DFT results

r²SCAN+D4 gives B2NP [P-4m2] (-2% uniaxial strain along [001]) an atomic volume of 8.5 Å³ per atom.
HSE06+D3(BJ) predicts that ordered Sn0.25Ge0.75S2 [No. 12] (lattice parameters set to SnPt3S8 values) has a calculated energy gap of 0.56 eV.